Task: estimate the PET-MAD-S 1.6 (machine-learned potential) result for CdCu2SiSeTe3 [Cm, monoclinic] (uniaxial strain ε = -3% along [100]).
Answer: volume 26.3 Å³/atom

Task: estimate the PET-OMAD-S (machine-learned potential) result for In4PSb3 [R3m, rhombohedral].
Answer: volume 32.2 Å³/atom

Q: What does HSE give for InPd7 [I4/mmm, tetragonal] (uniaxial strain ε = +3% along [100])?
A: The volume is 15.4 Å³/atom.

Task: estimate the MACE-MPA-0 (machine-learned potential) result for InCuMgS3 [Cm, monoclinic].
Answer: volume 22.4 Å³/atom